Simulation summary

formula, symmetry, case, method, remark, ⁷⁵As isotropic hyperfine coupling constant a_iso [MHz], axial component T of the As-75 hyperfine tensor (A∥ = a_iso + 2T) [MHz]
zincblende GaAs, #216, "vacancy–Sn defect pair (V(Ga)–Sn(Ga)), charge 0, spin 1, about Cs symmetry, nucleus: As with 4 Ga at 2.45 to 2.47 Å, 7.87 Å from the atom with the most spin, mean of 2 alike", r2SCAN on HSE06 geometries, probably depends on the cell's size; the isotropic part lacks core polarization; in a test radical the isotropic part was over 25% off the all-electron value, 7.59, 8.25